| compound | system | theory | remark | result |
|---|---|---|---|---|
| the reaction Mo(CH3)I3* + H* → MoI3* + CH4* on Mo(110) | - | harmonic transition-state theory on r²SCAN+rVV10//rev-vdW-DF2 | the same calculation in rev-vdW-DF2 missed its lab check on barriers; the path may rise further; only an estimate, as no saddle converged | log10 of the forward rate constant in s⁻¹ (200 °C, per site at unit coverages) 1.5; log10 of the forward rate constant in s⁻¹ (300 °C, per site at unit coverages) 3.6; log10 of the forward rate constant in s⁻¹ (400 °C, per site at unit coverages) 5.1 |
| cleavage of bromine from surface-bound Al(CH₃)Br, with Al(CH₃) and Br both staying adsorbed, on Al₃Ti(110) terminated by aluminum | - | harmonic transition-state theory on rev-vdW-DF2 | this method missed its lab check on barriers | log10 of the forward rate constant in s⁻¹ (200 °C) 11.0; log10 of the forward rate constant in s⁻¹ (300 °C) 11.3; log10 of the forward rate constant in s⁻¹ (400 °C) 11.5; log10 of the backward rate constant in s⁻¹ (300 °C, per site at unit coverages) 12.3 |
| dissociation of adsorbed RhCl(PF₃)₂ into adsorbed Rh(PF₃)₂ and Cl on H-precovered Rh(111) (5.1 H atoms per nm²) | surface cell area 1.57 nm² | harmonic transition-state theory on RPBE//rev-vdW-DF2 | it may split as it lands; may be too fast, as any rise to the separated fragments isn't counted | log10 of the forward rate constant in s⁻¹ (200 °C) 13.0; log10 of the forward rate constant in s⁻¹ (300 °C) 13.1; log10 of the forward rate constant in s⁻¹ (400 °C) 13.1 |
| elementary step IrF* → Ir* + F* on Ir(111) in the presence of 3.9 preadsorbed C* per nm² | surface cell area 1.03 nm² | harmonic transition-state theory on optB88-vdW//rev-vdW-DF2 | the same calculation in rev-vdW-DF2 missed its lab check on clean surfaces' barriers; the saddle has no imaginary mode on a rigid slab; the layer rearranges into a higher form than its reference, and a lower one may exist; the search may have missed a lower arrangement of the layer | log10 of the forward rate constant in s⁻¹ (200 °C) -5.5; log10 of the forward rate constant in s⁻¹ (300 °C) -2.5; log10 of the forward rate constant in s⁻¹ (400 °C) -0.3; log10 of the backward rate constant in s⁻¹ (300 °C, per site at unit coverages) 9.6 |
| splitting of surface-bound NH₂ into surface-bound NH and one hydrogen adatom on the silicon/titanium-terminated (131) face of C54 TiSi₂ (a-axis shortest, c-axis longest) | - | harmonic transition-state theory on rev-vdW-DF2 | this method missed its lab check on barriers | log10 of the forward rate constant in s⁻¹ (200 °C) 3.3; log10 of the forward rate constant in s⁻¹ (300 °C) 5.1; log10 of the forward rate constant in s⁻¹ (400 °C) 6.3; log10 of the backward rate constant in s⁻¹ (300 °C, per site at unit coverages) 0.4 |
| the reaction CH3CHCH* → CH3CCH* + H* on Al-terminated RuAl(100) | - | harmonic transition-state theory on RPBE//rev-vdW-DF2 | - | log10 of the forward rate constant in s⁻¹ (200 °C) -2.3; log10 of the forward rate constant in s⁻¹ (300 °C) 0.1; log10 of the forward rate constant in s⁻¹ (400 °C) 1.8 |
| decomposition of surface-bound RuO₃(OH) to RuO₃* and OH* on Ru/Si-terminated CsCl-type RuSi (110) | - | harmonic transition-state theory on RPBE//rev-vdW-DF2 | the surface itself rearranges; only an estimate, as no saddle converged; a reactant or product has no intact minimum | log10 of the forward rate constant in s⁻¹ (200 °C) 4.1; log10 of the forward rate constant in s⁻¹ (300 °C) 5.7; log10 of the forward rate constant in s⁻¹ (400 °C) 6.8 |
| conversion of Rh(CH₃CH(CH₂)CH₃)(PF₃)₂ + H to Rh(PF₃)₂ + CH₃CH(CH₃)CH₃ (all species adsorbed) on the Al/Rh termination of RhAl(110) | - | harmonic transition-state theory on rev-vdW-DF2 | this method missed its lab check on barriers | log10 of the forward rate constant in s⁻¹ (200 °C, per site at unit coverages) 9.3; log10 of the forward rate constant in s⁻¹ (300 °C, per site at unit coverages) 10.0; log10 of the forward rate constant in s⁻¹ (400 °C, per site at unit coverages) 10.4; log10 of the backward rate constant in s⁻¹ (300 °C, per site at unit coverages) 2.6 |
| loss of one hydrogen atom from CH₃* to give CH₂* + H* on Ru(0001) precovered with CH₃ at 6.9 per nm² | surface cell area 1.02 nm² | harmonic transition-state theory on rev-vdW-DF2 | this method missed its lab check on clean surfaces' barriers | log10 of the forward rate constant in s⁻¹ (200 °C) 7.2; log10 of the forward rate constant in s⁻¹ (300 °C) 8.2; log10 of the forward rate constant in s⁻¹ (400 °C) 8.9; log10 of the backward rate constant in s⁻¹ (300 °C, per site at unit coverages) 9.9 |
| the reaction AlH(CH3)2* + TaBr5* → AlH(CH3)2Br* + TaBr4* on Al-terminated Al3Ta(110) | - | harmonic transition-state theory on r²SCAN+rVV10//rev-vdW-DF2 | the same calculation in rev-vdW-DF2 missed its lab check on barriers; further bonds break past the saddle | log10 of the forward rate constant in s⁻¹ (200 °C, per site at unit coverages) 9.3; log10 of the forward rate constant in s⁻¹ (300 °C, per site at unit coverages) 9.9; log10 of the forward rate constant in s⁻¹ (400 °C, per site at unit coverages) 10.2; log10 of the backward rate constant in s⁻¹ (300 °C, per site at unit coverages) 3.3 |
| W(110) surface reaction H* + ZnBr* → HBr* + Zn* | - | harmonic transition-state theory on RPBE//rev-vdW-DF2 | a lower path, on which other bonds change too, may exist; no saddle, and the path may rise further | log10 of the forward rate constant in s⁻¹ (200 °C, per site at unit coverages) -6.3; log10 of the forward rate constant in s⁻¹ (300 °C, per site at unit coverages) -2.6; log10 of the forward rate constant in s⁻¹ (400 °C, per site at unit coverages) 0.0; log10 of the backward rate constant in s⁻¹ (300 °C, per site at unit coverages) 13.1 |
| CH₃N(CH₂)CH₂CH₂N(CH₃)CH₃(a) → CH₃N(CH₂)CH₂CHN(CH₃)CH₃(a) + H(a) on CoSi(100)-Co/Si | - | harmonic transition-state theory on r²SCAN+rVV10//rev-vdW-DF2 | the same calculation in rev-vdW-DF2 missed its lab check on barriers; the slab's lower magnetic state isn't used | log10 of the forward rate constant in s⁻¹ (200 °C) 3.9; log10 of the forward rate constant in s⁻¹ (300 °C) 5.8; log10 of the forward rate constant in s⁻¹ (400 °C) 7.2; log10 of the backward rate constant in s⁻¹ (300 °C, per site at unit coverages) 5.6 |